Simulation summary

Q: What does ωB97X-D3(BJ) give for the precursor complex in the gas-phase ligand metathesis of Al(CH3)2Cl with Al(C2H5)3 giving Al(C2H5)(CH3)2 and Al(C2H5)2Cl (singlet)?
A: The S_rel (298 K, 1 bar, separated reactants as zero) is -211.8 J/(mol K), the Al···Al separation in the additional bonding interaction between the two reactants is 2.53 Å, the Al–Al Mayer bond order (additional bond between the reactants) is 0.23, the length of the additional C-Al bond between the two reactants is 2.15 Å, the Mayer bond order (MBO) of the additional C–Al bond linking the reactants is 0.59 and the total Hirshfeld charge of the reactant 1 fragment is -0.05 e.

Task: estimate the ωB97X-D3(BJ) result for the reactant complex of the gas-phase oxygen transfer RhCl3 + N2O → RhOCl3 + N2 (singlet) (remark: a ground state's spin is unsure).
Answer: S_rel (298 K, 1 bar, separated reactants as zero) -141.0 J/(mol K)

Task: estimate the ωB97X-D3(BJ) result for the product complex of the gas-phase reaction SiCl3(CH2CH2CH3) + Si(OH)(NH2)3 → Si(NH2)3(OSiCl2(CH2CH2CH3)) + HCl (singlet; second reactant: a molecular model of a silanol on nitride; surface modeled: silicon nitride).
Answer: S_rel (298 K, 1 bar, separated reactants as zero) -179.1 J/(mol K) and total Hirshfeld charge of the reactant 1 fragment -0.09 e

Q: What does ωB97X-D3(BJ) give for the reactant complex of the gas-phase ligand exchange Ga(CH3)3 + Zn(C2H5)2 → Ga(C2H5)(CH3)2 + Zn(C2H5)(CH3) (singlet)?
A: The S_rel (298 K, 1 bar, separated reactants as zero) is -177.3 J/(mol K) and the total Hirshfeld charge of the reactant 1 fragment is -0.10 e.

Task: estimate the ωB97X-D3(BJ) result for the entrance-channel complex of the protolysis MoCl4(g) + (CH3)2NNH2(g) → Mo(CH3N(CH3)NH)Cl3(g) + HCl(g) (triplet).
Answer: S_rel (298 K, 1 bar, separated reactants as zero) -185.3 J/(mol K), total Hirshfeld charge of the reactant 1 fragment -0.18 e and summed atomic spin populations Σρ_spin of the reactant 1 fragment 1.96

Task: estimate the ωB97X-D3(BJ) result for the reactant complex of the gas-phase ligand exchange Al(CH3CH(CH3)O)(CH3)2 + AlH3 → AlH(CH3)2 + AlH2(CH3CH(CH3)O) (singlet).
Answer: S_rel (298 K, 1 bar, separated reactants as zero) -177.1 J/(mol K), Al···Al separation in the additional bonding interaction between the two reactants 2.57 Å, Al–Al Mayer bond order (additional bond between the reactants) 0.29, length of the additional C-Al bond between the two reactants 2.11 Å, Mayer bond order (MBO) of the additional C–Al bond linking the reactants 0.64 and total Hirshfeld charge of the reactant 1 fragment 0.07 e

Task: estimate the ωB97X-D3(BJ) result for the encounter complex in the gas-phase protolytic reaction of RhCl3 with N2H4 yielding Rh(NH2NH)Cl2 and HCl (singlet) (remark: a ground state's spin is unsure).
Answer: S_rel (298 K, 1 bar, separated reactants as zero) -179.8 J/(mol K)

Q: What does ωB97X-D3(BJ) give for the reactant complex of the gas-phase abstraction CoCl2 + SiH3 → CoCl + SiH3Cl (triplet)?
A: The S_rel (298 K, 1 bar, separated reactants as zero) is -131.3 J/(mol K), the length of the additional Co-Si bond between the two reactants is 2.34 Å, the Mayer bond order (MBO) of the additional Co–Si bond linking the reactants is 0.70, the total Hirshfeld charge of the reactant 1 fragment is -0.14 e and the summed atomic spin populations Σρ_spin of the reactant 1 fragment is 2.18.

Q: What does ωB97X-D3(BJ) give for the reactant complex of the gas-phase ligand exchange Nb(N(CH3)2)5 + AlH3 → NbH(N(CH3)2)4 + AlH2(N(CH3)2) (singlet)?
A: The S_rel (298 K, 1 bar, separated reactants as zero) is -162.3 J/(mol K) and the total Hirshfeld charge of the reactant 1 fragment is 0.38 e.

Task: estimate the ωB97X-D3(BJ) result for an intermediate in the gas-phase ligand-exchange reaction Al(CH3)2Cl + BH3 → AlH(CH3)Cl + BH2CH3 (singlet, with both the old and the new bonds).
Answer: S_rel (298 K, 1 bar, separated reactants as zero) -159.7 J/(mol K), length of the additional Al-B bond between the two reactants 2.13 Å, Mayer bond order (MBO) of the additional Al–B bond linking the reactants 0.36 and total Hirshfeld charge of the reactant 1 fragment 0.20 e

Task: estimate the ωB97X-D3(BJ) result for the prereaction complex for MoOCl4(g) + SiF(OSiH3)3(g) → MoOCl3F(g) + SiCl(OSiH3)3(g) (singlet; second reactant: a molecular model of a fluoride; surface modeled: silica).
Answer: S_rel (298 K, 1 bar, separated reactants as zero) -174.8 J/(mol K) and total Hirshfeld charge of the reactant 1 fragment 0.03 e

Task: estimate the ωB97X-D3(BJ) result for the initial complex formed between Ni(PF3)3 and HCl in the gas phase before the oxidative-addition step that yields NiHCl(PF3)3 (singlet).
Answer: S_rel (298 K, 1 bar, separated reactants as zero) -126.1 J/(mol K) and total Hirshfeld charge of the reactant 1 fragment -0.21 e

Q: What does ωB97X-D3(BJ) give for the reactant complex of the gas-phase reaction Mo(cyclo[CH2CHCHCHCHCHCH])(CO)2 + Si(NH2)4 → MoH(cyclo[CH2CHCHCHCHCHCH])(NHSi(NH2)3)(CO)2 (singlet; second reactant: a molecular model of an amino group; surface modeled: silicon nitride)?
A: The S_rel (298 K, 1 bar, separated reactants as zero) is -180.0 J/(mol K) and the total Hirshfeld charge of the reactant 1 fragment is -0.17 e.

Q: What does ωB97X-D3(BJ) give for the post-reactive complex for Al(CH3)3 + Si(OCH3)(OSiH3)3 → Al(CH3O)(CH3)2 + Si(CH3)(OSiH3)3 (gas phase) (singlet; second reactant: a molecular model of a methoxy group; surface modeled: silica)?
A: The S_rel (298 K, 1 bar, separated reactants as zero) is -238.4 J/(mol K), the length of the additional Al-O bond between the two reactants is 1.95 Å, the Mayer bond order (MBO) of the additional Al–O bond linking the reactants is 0.47 and the total Hirshfeld charge of the reactant 1 fragment is 0.01 e.

Q: What does ωB97X-D3(BJ) give for the reactant complex of the gas-phase reaction MoO2Br2 + Si(OH)2(OSiH3)2 → MoO2(OSi(OH)(OSiH3)2)Br + HBr (singlet; second reactant: a molecular model of a geminal silanol; surface modeled: silica)?
A: The S_rel (298 K, 1 bar, separated reactants as zero) is -195.1 J/(mol K) and the total Hirshfeld charge of the reactant 1 fragment is -0.04 e.

Q: What does ωB97X-D3(BJ) give for the product complex of the gas-phase ligand exchange Cu(dmap)2 + SiH2Cl2 → Cu(dmap)Cl + SiH2ClOCH(CH2N(CH3)2)(CH3) (doublet; dmap: 1-dimethylamino-2-propoxide)?
A: The S_rel (298 K, 1 bar, separated reactants as zero) is -183.2 J/(mol K), the total Hirshfeld charge of the reactant 1 fragment is 0.31 e and the summed atomic spin populations Σρ_spin of the reactant 1 fragment is 0.94.